Ni(110) covered by Ta₂Te₃(201̄) by r2SCAN+rVV10 -> ideal work of separation (W_sep) 1.50 J/m2, shortest interfacial contact distance 2.45 Å, contact potential difference V_CPD 0.45 eV
RbIO₃(112̄0) covered by Pt₂Si(112) by r2SCAN+rVV10 (remark: this method failed a lab check: work of separation) -> ideal work of separation (W_sep) 0.61 J/m2
Rb₂HgO₂(001) covered by AlAs(100) by r2SCAN+rVV10 -> ideal work of separation (W_sep) 0.97 J/m2, shortest interfacial contact distance 1.81 Å, interfacial dipole energy 5.19 eV
PbTe(111) covered by LaRu₂(111) by r2SCAN+rVV10 (remark: this method failed a lab check: work of separation) -> ideal work of separation (W_sep) 2.22 J/m2
P63/mmc Tc(10-11) on Pnma YF3(010) by r2SCAN+rVV10 (remark: this method failed a lab check: work of separation) -> ideal work of separation (W_sep) 0.71 J/m2
P63/mmc Ti3Al(20-21) on C2/m Ca3V2O8(11-2) by r2SCAN+rVV10 (remark: this method failed a lab check: work of separation) -> ideal work of separation (W_sep) 2.57 J/m2
Sb₂Te₃(0001) covered by Rh(111) by r2SCAN+rVV10 (remark: this method failed a lab check: work of separation) -> ideal work of separation (W_sep) 1.89 J/m2
CoGe(100) covered by PdCoO₂(0001) by r2SCAN+rVV10 -> ideal work of separation (W_sep) 4.35 J/m2, shortest interfacial contact distance 2.35 Å, contact potential difference V_CPD -0.16 eV
AlInP₂(001) [zincblende (100)] covered by Ba₂HfS₄(001) by r2SCAN+rVV10 -> ideal work of separation (W_sep) 0.62 J/m2, shortest interfacial contact distance 2.55 Å, interfacial dipole energy -1.55 eV
ScAuSn(110) covered by Pd(110) by r2SCAN+rVV10 (remark: this method failed a lab check: work of separation) -> ideal work of separation (W_sep) 3.87 J/m2
CuInS₂(101) covered by Nb₅Se₄(100) by r2SCAN+rVV10 (remark: this method failed a lab check: work of separation) -> ideal work of separation (W_sep) 0.69 J/m2
Ca₂V₂O₇(001) covered by WSe₂(0001) by r2SCAN+rVV10 -> ideal work of separation (W_sep) 0.35 J/m2, shortest interfacial contact distance 2.89 Å, interfacial dipole energy -0.09 eV
Mg(0001) bonded to KMgF₃(110) by r2SCAN+rVV10 (remark: this method failed a lab check: a work of adhesion's change between two substrates) -> separation work 0.61 J/m2, work of adhesion (capped at twice the metal surface energy) 0.61 J/m2, contact angle 95 °
V₂MoO₈(010) covered by rhombohedral InSe(0001) by r2SCAN+rVV10 -> ideal work of separation (W_sep) 0.35 J/m2, shortest interfacial contact distance 3.01 Å, interfacial dipole energy -0.87 eV
IrAs₃(100) covered by SrHfO₃(010) by r2SCAN+rVV10 -> ideal work of separation (W_sep) 0.92 J/m2, shortest interfacial contact distance 1.84 Å, interfacial dipole energy -2.77 eV
Sb₂S₃(100) covered by Nb(110) by r2SCAN+rVV10 (remark: this method failed a lab check: work of separation) -> ideal work of separation (W_sep) 2.60 J/m2
AgAlO₂(101̄0) covered by PtSn(101̄0) by r2SCAN+rVV10 (remark: this method failed a lab check: work of separation) -> ideal work of separation (W_sep) 0.96 J/m2
MgPSe₃(0001) covered by TaS₂(0001) by r2SCAN+rVV10 (remark: this method failed a lab check: work of separation) -> ideal work of separation (W_sep) 0.29 J/m2
MgSc₂S₄(110) covered by cubic CuI(110) by r2SCAN+rVV10 -> ideal work of separation (W_sep) 0.51 J/m2, shortest interfacial contact distance 2.18 Å, interfacial dipole energy 0.64 eV
Pbcn Mo2C(010) on C2/c Ta2O5(110) by r2SCAN+rVV10 (remark: this method failed a lab check: work of separation) -> ideal work of separation (W_sep) 2.03 J/m2
Fd-3m HfW2(111) on Pnma Co2Si(001) by r2SCAN+rVV10 -> ideal work of separation (W_sep) 5.21 J/m2, shortest interfacial contact distance 2.34 Å, contact potential difference V_CPD 0.17 eV
cubic PbTiO₃(100) covered by GaP(100) by r2SCAN+rVV10 -> ideal work of separation (W_sep) 1.34 J/m2, shortest interfacial contact distance 1.87 Å, interfacial dipole energy 0.55 eV
W(110) bonded to AlF₃(112̄0) by r2SCAN+rVV10 (remark: this method failed a lab check: a work of adhesion's change between two substrates) -> separation work 0.64 J/m2, work of adhesion (capped at twice the metal surface energy) 0.64 J/m2, contact angle 147 °
ScAlN₂(100) [wurtzite (11-20)] covered by SnS(100) by r2SCAN+rVV10 -> ideal work of separation (W_sep) 1.23 J/m2, shortest interfacial contact distance 2.21 Å, interfacial dipole energy 1.95 eV